DFT results

SiGe (Cm), +1.6% biaxial strain in the (001) plane | HSE06@PBE | calculated E_gap 0.85 eV [lab value: Si0.5Ge0.5 (alloy, amorphous): optical gap = 1.45 eV (film, hydrogenated a-Si,Ge:H, about 50 at.% Ge, glow discharge, Tauc plot)]
LaYOsMg (F-43m, cubic), on the lattice of LuYOsMg | DFT (PBEsol) | average DOS within approximately ±0.2 eV of the Fermi level 0.709 states/eV per atom | mean Fermi velocity ⟨vF⟩ 4.380 10⁵ m/s
ZrMoP (P-62m, hexagonal), +0.8% biaxial strain in the (0001) plane | CHGNet 0.3.0 (machine-learned potential) | volume 16.2 Å³/atom
BST 50/50 (P4mm, tetragonal), +0.8% uniaxial strain along [110] | rigid-ion Morse (force field) (remark: doubtful) | ΔE vs. the undeformed cell 0.595 meV atom⁻¹ | σ_uniaxial (tensile > 0) 1.905 GPa